Q: What does DFT-r2SCAN give for SbB7O12 (space group P-1)?
A: The shear modulus μ is 15 GPa and the elastic modulus (E) is 38 GPa.

Q: What does DFT-r2SCAN give for Co3Ta2Ge (space group #194)?
A: The spin polarization P of the electric current (P < 0 for minority spin) is 0.00 %, the lowest intraband plasma frequency over all polarization directions is 1.99 eV, the maximum directional plasma frequency ωp,max is 2.20 eV, the ρλ product is 18.8 10⁻¹⁶ Ω m², the ρλ figure of merit along the optimum axis is 18.1 10⁻¹⁶ Ω m² and the ρ × λ (worst-case axis) is 20.4 10⁻¹⁶ Ω m².

Q: What does DFT-PBEsol give for TiZn7Mg24S32 (space group #221)?
A: The mass density is 3.21 g cm⁻³, the ΔE vs. competing phases is 83 meV atom⁻¹ and the DOS(EF) is 0.20 per eV per atom.

Task: estimate the DFT-HSE06 result for Hf4Pb2O11 (space group #2).
Answer: calculated energy gap 2.27 eV

Task: estimate the DFT-r2SCAN result for LiHfIrSn (space group F-43m).
Answer: mean atomic volume 16.6 Å³ per atom

Task: estimate the r2SCANh result for AgZn7Al7GeP8S8 (space group R3m).
Answer: calculated energy gap including spin-orbit interaction 1.56 eV and ΔE vs. competing phases 32 meV atom⁻¹

Q: What does DFT-r2SCAN give for W6LaN9 (space group #189)?
A: The ΔEf is -0.79 eV atom⁻¹.

Task: estimate the DFT-PBEsol result for Pt2Co (space group #186).
Answer: shear modulus μ 96 GPa and elastic modulus (E) 257 GPa